Computed values

substitutional Mg on the Al site at the Σ3 (111)[1-10] symmetric tilt grain boundary of CsCl-type RuAl, solute at the most compressed Al site of the GB, 1 atom per 0.62 nm² | r²SCAN (remark: not checked against measurements) | solute binding energy relative to a substitutional site in bulk RuAl, negative if bound -0.42 eV
GaSb (F-43m, no. 216), Sb primary knock-on atom (PKA), primary knock-on atom with 4 bonds to Ga, given 11.9 eV of kinetic energy along [0.32 -0.48 1], 26° from head-on with a bonded neighbor, aimed 1.2 Å wide of the Ga atom 2.4 Å ahead, one 144-atom simulation at 0 K | r2SCAN molecular dynamics | time at which the potential energy reaches its maximum 178.7 fs | displacement of the primary knock-on atom from its lattice site at maximum potential energy 2.50 angstrom | minimum Ga–Ga distance reached in the cell 2.56 angstrom | shortest Ga-Sb interatomic distance in the supercell during the trajectory 2.01 angstrom | minimum Sb–Sb distance reached in the cell 2.71 angstrom
amorphous In-Zn oxide (In:Zn = 1:1), O atom (neighbours Zn at 1.97 Å (which has 4 O), In at 2.22 Å (4 O), In at 2.26 Å (5 O), In at 2.30 Å (5 O); 4.16 Å from the defect) at an O vacancy holding one H (charge 0; as H on metal; the missing O was bonded to 3 In; nearest metals In at 2.0 Å, In at 2.3 Å, Zn at 2.8 Å, In at 2.8 Å and Zn at 3.2 Å) | HSE06 on r2SCAN geometries (remark: a learned potential made the glass; it may ionize in a larger cell; this form is never the stable one in HSE06) | s contribution to the local spin moment in the PAW sphere 0.012 electrons | p-electron spin moment of the atom within its PAW sphere 0.064 electrons
a shorted capacitor of tetragonal (P4mm) BaTiO3 (001) between Pt(001) electrodes, 17 cation planes thick, ending in BaO, fcc Pt strained to fit the film, abrupt single-domain model, with Pb in place of all the outermost cations at its top interface, polarized toward the top interface, planes counted from the interface that the polarization points away from | r2SCAN+rVV10 (remark: not checked against measurements) | local density of states at the Fermi energy in cation plane 13 1.9e-05 per eV per cation | local density of states at the Fermi energy in cation plane 14 0.0013 per eV per cation | local density of states at the Fermi energy in cation plane 15 0.0015 per eV per cation | local density of states at the Fermi energy in cation plane 16 0.028 per eV per cation | local density of states at the Fermi energy in cation plane 17 0.11 per eV per cation
a-InGaZnO (In:Ga:Zn = 1:1:2), Zn atom (bonded to 4 O; 2.25 Å from the defect) at an O vacancy holding two H (charge +2; as one H on metal and a hydroxyl; the missing O was bonded to 2 In and 2 Zn; nearest metals Zn at 1.9 Å, In at 2.2 Å, In at 2.5 Å, Zn at 2.6 Å and Ga at 3.3 Å) | r²SCAN (remark: not checked against measurements; a learned potential made the glass; without the cell's charged background, about 0.2 eV higher per unit of positive charge; with the core hole its sign may differ) | initial-state ΔBE(Zn 1s) vs. the Zn mean in the defect-free film 0.55 eV | initial-state Zn 1s core-level binding energy shift relative to the same atom in the defect-free structure 0.62 eV
Ge(100)-(2×1) surface made up of H–Ge–Ge–OH dimers with all OH groups on one side of the row, band of the N-C stretch of CH2 bonded to C and N (mixed with the C-C stretch of CH3 bonded to C; rock of CH3 bonded to C; 2 modes per cell) at the reacting site after the step O-H* + Hf(NEtMe)4 → O-Hf(NEtMe)3* + HNEtMe, cell area 1.3 nm² | r2SCAN+rVV10 (remark: the product may have lower forms) | intensity-weighted band centre (harmonic) 891 cm^-1 | harmonic freq. (deuterated, H → D) 729 cm^-1
Ti interstitial in a-HfAl2O5, averaged over the lowest-energy site in each cell | PBEsol on r2SCAN geometries (remark: not checked against measurements; a learned potential made the glass) | E(+4/+3) - E_VBM 2.64 eV | E(+3/0) - E_VBM 3.21 eV
a-InGaZnO (In:Ga:Zn = 2:1:3), O atom (neighbours Ga at 1.84 Å (which has 4 O), Zn at 2.00 Å (4 O), In at 2.14 Å (6 O), In at 2.36 Å (6 O)), undefected host, quenched structure no. 5 | r2SCAN ΔSCF (remark: not checked against measurements; a learned potential made the glass) | ΔE_B(O 1s) with respect to the pristine-film O average 0.31 eV
AlNi3 (Pm-3m, no. 221), one N atom captured by the Al monovacancy, N coordinated by 5 Ni, one Ni_Al antisite, vacancy formation included, N from NH3 releasing H2, removed Al referenced to elemental Al | r2SCAN+rVV10 on rescaled r2SCAN geometries (remark: not checked against measurements; run without spin, though r2SCAN would give the crystal moments) | dissolution energy neglecting zero-point vibrations 4.14 eV | solution energy with zero-point vibrational energy (ZPVE) evaluated at the r2SCAN level 3.74 eV
As vacancy near the heterointerface of In0.5Ga0.5As grown pseudomorphically on InP(001), in the In0.5Ga0.5As, 3.7 Å away from interface 1, site bonded to 2 gallium and 2 indium atoms | HSE06 (remark: one site in one model) | net spin moment, q = +3 0.00 μ_B | smallest In-In interatomic distance across the vacant site (charge state +3) 5.01 angstrom
monoclinic ZrO2 (P2_1/c, no. 14), Sr replacing Zr neighboring Ta replacing Zr, charge -2, spin 1/2, about C1 symmetry, nucleus: O with 1 Ta at 1.95 Å, 1 Zr at 1.98 Å and 1 Sr at 2.29 Å, 1.95 Å from the atom with the most spin | DD-PBE0 on HSE06 geometries | a_iso(¹⁷O) 1.69 MHz | ¹⁷O anisotropic HFCC A_aniso (A∥ = A_iso + 2A_aniso) -1.62 MHz | ¹⁷O quadrupolar coupling constant C_Q 2.34 MHz | Voronoi spin population of the atom 0.013 electrons
SrTiO3 in the cubic Pm-3m structure with 3.7% of the Ti atoms replaced by Sb (6.2×10²⁰ cm⁻³), periodic neutral impurities, r2SCAN lattice of the undoped host | r²SCAN (remark: not checked against measurements; forms that distort the whole host were lower) | shift of the Fermi level relative to the conduction band edge due to spin-orbit coupling (rigid-band undoped host, same electron count) 0.009 eV